Simulation summary

crystal  symmetry  system  theory  remark  result
ordered Sn$_{0.875}$Si$_{0.125}$  P$\bar{4}$3m  Sb-on-Si substitution, 1/4 substitution  PBEsol+D3(BJ)  -  density of electronic states g(E) within roughly 0.4 eV on either side of the Fermi level 0.137 states/eV per atom
zinc-blende InBi  -  -  RPBE  -  density of electronic states g(E) within roughly 0.4 eV on either side of the Fermi level 0.102 states/eV per atom
PtSeTe  P3m1  neutral Te-on-Pt antisite, 27-atom simulation cell  DFT-r2SCAN  -  density of electronic states g(E) within roughly 0.4 eV on either side of the Fermi level 0.318 states/eV per atom
RuRhAl  I4mm  -  SCAN  -  density of electronic states g(E) within roughly 0.4 eV on either side of the Fermi level 1.175 states/eV per atom
Ni$_{2}$AuInBi  P3m1  -  DFT-PBEsol  -  density of electronic states g(E) within roughly 0.4 eV on either side of the Fermi level 0.448 states/eV per atom
ordered LaNi$_{2}$Si$_{1.5}$Ge$_{0.5}$  Amm2  -  DFT-PBE  -  density of electronic states g(E) within roughly 0.4 eV on either side of the Fermi level 0.732 states/eV per atom; formation energy referenced to the I4/mmm phases of LaNi$_{2}$Ge$_{2}$ and LaNi$_{2}$Si$_{2}$ -1.627 meV per atom
In$_{2}$GaTe$_{2}$Se  P3m1  Ge-on-Ga substitution, 1/4 substitution  r2SCAN+rVV10  -  density of electronic states g(E) within roughly 0.4 eV on either side of the Fermi level 0.391 states/eV per atom
AgO  P4$_{2}$/mmc  Li-on-Ag substitution, x_Li = 12.5%  DFT-PBE  doubtful: the average over energy may be far from the value at the Fermi level itself, and can even change the other way  density of electronic states g(E) within roughly 0.4 eV on either side of the Fermi level 0.474 states/eV per atom
Heusler TiCo2Sn  Fm-3m  Zn substituting for Sn, 1 in 8  DFT-r2SCAN  -  density of electronic states g(E) within roughly 0.4 eV on either side of the Fermi level 0.330 states/eV per atom; DOS spin polarization near E$_{F}$ 58.06 %; total magnetic moment per cell 14 μ_B; largest single-site spin moment (m$_{max}$) 1.166 μ_B
CoNi$_{3}$Si$_{8}$  Cmmm  Ge-on-Si substitution (next to 2 Co, 2 Ni and 6 Si), x_Ge = 12.5%  DFT-r2SCAN  -  density of electronic states g(E) within roughly 0.4 eV on either side of the Fermi level 0.182 states/eV per atom
CrMoN$_{2}$  P6$_{3}$/mmc  Ti-on-Mo substitution, x_Ti = 25%  DFT-PBE  -  density of electronic states g(E) within roughly 0.4 eV on either side of the Fermi level 0.610 states/eV per atom
Ti$_{3}$CoAl$_{4}$  P3m1  neutral vacant Ti site (site 2 of 3), 32-atom simulation cell  DFT-PBEsol  -  density of electronic states g(E) within roughly 0.4 eV on either side of the Fermi level 0.882 states/eV per atom
pyrite-type PtBi$_{2}$  -  Zn-on-Pt substitution, x_Zn = 25%  DFT-r2SCAN  -  density of electronic states g(E) within roughly 0.4 eV on either side of the Fermi level 0.479 states/eV per atom
hexagonal Ni$_{2}$P  -  neutral vacant Ni site (4-fold site), 27-atom simulation cell  DFT-PBE  -  density of electronic states g(E) within roughly 0.4 eV on either side of the Fermi level 0.542 states/eV per atom
Cu$_{3}$Se$_{2}$  Cm  -  DFT-PBEsol  doubtful  density of electronic states g(E) within roughly 0.4 eV on either side of the Fermi level 0.553 states/eV per atom
ordered GaSb$_{0.75}$P$_{0.25}$  P$\bar{4}$3m  -  DFT-PBE  -  density of electronic states g(E) within roughly 0.4 eV on either side of the Fermi level 0.041 states/eV per atom
GdPd$_{2}$P$_{2}$  I4/mmm  Pt-on-Pd substitution, 1/10 substitution  DFT-r2SCAN  -  density of electronic states g(E) within roughly 0.4 eV on either side of the Fermi level 0.289 states/eV per atom; DOS spin polarization near E$_{F}$ -3.64 %; total magnetic moment per cell 34.99 μ_B; largest single-site spin moment (m$_{max}$) 7.035 μ_B
ordered InP$_{0.5}$Sb$_{0.5}$  R3m  -  DFT-PBEsol  -  density of electronic states g(E) within roughly 0.4 eV on either side of the Fermi level 0.065 states/eV per atom
Zr$_{2}$CN  R$\bar{3}$m  neutral vacant C site, 28-atom simulation cell  DFT-r2SCAN  -  density of electronic states g(E) within roughly 0.4 eV on either side of the Fermi level 0.258 states/eV per atom
IrPdGe  P4/nmm  neutral vacant Ir site, 24-atom simulation cell  DFT (LDA)  -  density of electronic states g(E) within roughly 0.4 eV on either side of the Fermi level 0.629 states/eV per atom
Cr$_{3}$Ga  Pm$\bar{3}$n  Ge-on-Ga substitution, 1/8 substitution  DFT-PBEsol  -  density of electronic states g(E) within roughly 0.4 eV on either side of the Fermi level 0.667 states/eV per atom
rock-salt ZrN  -  P-on-N substitution, 1/16 substitution  DFT-PBE  -  density of electronic states g(E) within roughly 0.4 eV on either side of the Fermi level 0.320 states/eV per atom
TaMoN$_{2}$  P3m1  neutral Mo-on-Ta antisite (site 1 of 2), 32-atom simulation cell  DFT-r2SCAN  -  density of electronic states g(E) within roughly 0.4 eV on either side of the Fermi level 0.350 states/eV per atom
TaSiC$_{2}$  P3m1  -  r2SCAN+rVV10  -  density of electronic states g(E) within roughly 0.4 eV on either side of the Fermi level 0.260 states/eV per atom